formula	system	method	remark	gallium-71 quadrupolar coupling C_Q [MHz]	EFG tensor asymmetry
amorphous Ga-Zn-O with Ga:Zn = 2:1	Ga atom (bonded to 4 O; 2.44 Å from the defect) at interstitial H (charge -1; as a hydroxyl; nearest metals Ga at 2.4 Å, Ga at 2.4 Å, Ga at 2.6 Å, Ga at 2.9 Å and Ga at 3.0 Å)	r2SCAN meta-GGA	such values missed their lab check; a learned potential made the glass; metals trap two of the electrons; includes a lasting rearrangement of the glass	22.2	0.52